acetylacetone (enol) adsorbed on InP(100)-(2×2), ending in P dimers with one H each, molecular adsorption, coverage 0.72 nm⁻² by r²SCAN+rVV10 -> shortest nonbonded distance from adsorbate O to surface In 3.08 Å, largest change in C-O bond length on adsorption 0.012 Å